Simulation summary

## Na2GaBO4 [I-4]
MACE-MPA-0 (machine-learned potential) results
mean atomic volume: 11.1 Å^3/atom

## GdSeO3Cl(010) slab [Pnma], film 10.5 angstroms in thickness
MACE-MPA-0 (machine-learned potential) results
specific surface energy: 0.39 J m-2

## TiCo2NiSi5 [P3m1]
DFT-HSE06 results
DOS near EF (about ±0.4 eV): 0.291 states/eV per atom

## kesterite-type Cu2ZnGeTe4, Sn substituting for Cu (Sn_Cu) (site 1 of 2), 1 of 10 replaced
MACE-MPA-0 (machine-learned potential) results
ΔE_sub: 0.78 eV

## trimanganese dinitride [P4/mmm], C substituting for N (C_N), 1 of 16 replaced
DFT-PBEsol results
DOS near EF (about ±0.4 eV): 0.629 states/eV per atom
electron spin polarization in an energy window around EF: 0.83 %
cell spin magnetic moment: 0.143 μB
maximum local spin moment: 2.482 μB

## Au3Al2(100) slab [Pnma], film 11.9 angstroms in thickness
DFT-r2SCAN results
DOS near EF (about ±0.2 eV): 0.325 states/eV per atom

## Bi3Se4 [R-3m], Sn substituting for Bi (Sn_Bi) (site 2 of 2), 1 of 12 replaced
r²SCAN+D3(BJ) results
lattice parameter along the a axis: 4.269 angstrom
c-axis length: 38.75 angstrom
average bond length at the dopant site (6 nearest neighbors): 3.036 angstrom
volume change per atom: -0.067 %

## InTe [Fm-3m], Lu substituting for In, 1 in 16
DFT-PBEsol results
DOS near EF (about ±0.4 eV): 0.429 states/eV per atom